Computed values

Q: What does HSE12s give for tetragonal RbAuS2 (P4/mbm)?
A: The calculated minimum direct band gap is 2.687 eV.

Task: estimate the vdW-DF-C09 result for the (11-20) surface of YInSe3 (R3c) (14.1 Å film).
Answer: calculated minimum direct band gap 0.915 eV